r²SCAN+U predicts that rhombohedral Ca2AcUO6 (space group R3) has a n(Ac 6d) per atom summed over filled states of 1.1, a DOS-weighted average of E − E_VBM over occupied Ac 6d states of -3.23 eV, a n(Ac 5f) per atom summed over filled states of 0.4, a DOS-weighted average of E − E_VBM over occupied Ac 5f states of -2.59 eV, a n(U 6d) per atom summed over filled states of 1.6 and a DOS-weighted average of E − E_VBM over occupied U 6d states of -3.75 eV.
r2SCAN predicts that K2Be5As4 (space group Cmcm) has a n(K 3p) per atom summed over filled states of 6.0, a DOS-weighted average of E − E_VBM over occupied K 3p states of -14.47 eV, a n(As 4s) per atom summed over filled states of 1.3, a DOS-weighted average of E − E_VBM over occupied As 4s states of -10.77 eV, a n(As 4p) per atom summed over filled states of 3.8 and a DOS-weighted average of E − E_VBM over occupied As 4p states of -2.84 eV.
r2SCAN gives orthorhombic Mo3Fe (space group Cmmm) a n(Mo 4d) per atom summed over filled states of 5.2, an occupied Mo 4d band center relative to the Fermi level of -2.91 eV, a n(Fe 3d) per atom summed over filled states of 6.6 and an occupied Fe 3d band center relative to the Fermi level of -2.81 eV.
r²SCAN+U gives Cu2(OH)3Cl (space group C2/m) a n(Cl 3p) per atom summed over filled states of 5.6 and a DOS-weighted average of E − E_VBM over occupied Cl 3p states of -1.91 eV.
r²SCAN+rVV10 gives rhombohedral LiSrTeI (space group R-3m) a n(Te 5s) per atom summed over filled states of 1.8, a DOS-weighted average of E − E_VBM over occupied Te 5s states of -9.55 eV, a n(Te 5p) per atom summed over filled states of 5.4, a DOS-weighted average of E − E_VBM over occupied Te 5p states of -1.10 eV, a n(I 5p) per atom summed over filled states of 5.7 and a DOS-weighted average of E − E_VBM over occupied I 5p states of -1.72 eV.
r2SCAN predicts that tetragonal La2NiIr3As4 (space group P-4m2) has a n(La 5d) per atom summed over filled states of 2.3, an occupied La 5d band center relative to the Fermi level of -2.90 eV, a n(La 4f) per atom summed over filled states of 0.2, an occupied La 4f band center relative to the Fermi level of -1.87 eV, a n(Ni 3d) per atom summed over filled states of 8.8 and an occupied Ni 3d band center relative to the Fermi level of -2.17 eV.
r²SCAN+rVV10 predicts that rhombohedral Na2BiInCl6 (space group R3) has a n(Bi 6s) per atom summed over filled states of 2.0, a DOS-weighted average of E − E_VBM over occupied Bi 6s states of -9.71 eV, a n(Bi 6p) per atom summed over filled states of 1.8, a n(In 5s) per atom summed over filled states of 1.9, a DOS-weighted average of E − E_VBM over occupied In 5s states of -1.72 eV and a n(In 5p) per atom summed over filled states of 0.7.
r2SCAN gives NiAsSe (space group P213) a n(Se 4p) per atom summed over filled states of 4.4 and an occupied Se 4p band center relative to the Fermi level of -4.35 eV.
r2SCAN gives trigonal Rh2AgB (space group P-3m1) a n(Rh 4d) per atom summed over filled states of 8.3, an occupied Rh 4d band center relative to the Fermi level of -2.62 eV, a n(Ag 4d) per atom summed over filled states of 9.8, an occupied Ag 4d band center relative to the Fermi level of -4.29 eV, a n(B 2p) per atom summed over filled states of 2.2 and an occupied B 2p band center relative to the Fermi level of -4.89 eV.
r2SCAN gives orthorhombic CePS (space group Pnma) a n(Ce 5d) per atom summed over filled states of 1.9, a n(Ce 4f) per atom summed over filled states of 1.2, an occupied Ce 4f band center relative to the Fermi level of -0.54 eV, a n(P 3p) per atom summed over filled states of 3.4, a n(S 3p) per atom summed over filled states of 4.6 and an occupied S 3p band center relative to the Fermi level of -3.45 eV.
r²SCAN+rVV10 gives BaCaMgTe3 (space group Cmcm) a n(Ba 5p) per atom summed over filled states of 6.0, a DOS-weighted average of E − E_VBM over occupied Ba 5p states of -13.10 eV, a n(Te 5s) per atom summed over filled states of 1.9, a DOS-weighted average of E − E_VBM over occupied Te 5s states of -10.02 eV, a n(Te 5p) per atom summed over filled states of 5.3 and a DOS-weighted average of E − E_VBM over occupied Te 5p states of -1.58 eV.
r²SCAN+rVV10 gives monoclinic Cd2Sb3I (space group C2/c) a n(I 5p) per atom summed over filled states of 5.6 and a DOS-weighted average of E − E_VBM over occupied I 5p states of -2.33 eV.
r2SCAN predicts that orthorhombic Li3AgS2 (space group Ibam) has a n(Ag 4d) per atom summed over filled states of 9.7, a DOS-weighted average of E − E_VBM over occupied Ag 4d states of -3.69 eV, a n(S 3p) per atom summed over filled states of 5.3 and a DOS-weighted average of E − E_VBM over occupied S 3p states of -2.09 eV.
r2SCAN gives rhombohedral ordered Mg0.5Zn0.5S (space group R3m) a n(Zn 3d) per atom summed over filled states of 10, a DOS-weighted average of E − E_VBM over occupied Zn 3d states of -5.68 eV, a n(S 3p) per atom summed over filled states of 5.4 and a DOS-weighted average of E − E_VBM over occupied S 3p states of -1.89 eV.
r²SCAN+U predicts that trigonal MnPtIrO6 (space group P-31c) has a n(Mn 3d) per atom summed over filled states of 5.0, an occupied Mn 3d band center relative to the Fermi level of -3.28 eV, a n(Pt 5d) per atom summed over filled states of 7.5, an occupied Pt 5d band center relative to the Fermi level of -4.38 eV, a n(Ir 5d) per atom summed over filled states of 6.3 and an occupied Ir 5d band center relative to the Fermi level of -4.63 eV.
r²SCAN+rVV10 predicts that monoclinic Tl2PbPaBr8 (space group P2/m) has a n(Pa 6d) per atom summed over filled states of 2.2, a n(Pa 5f) per atom summed over filled states of 1.8, a DOS-weighted average of E − E_VBM over occupied Pa 5f states of -1.24 eV, a n(Br 4p) per atom summed over filled states of 5.3 and a DOS-weighted average of E − E_VBM over occupied Br 4p states of -3.20 eV.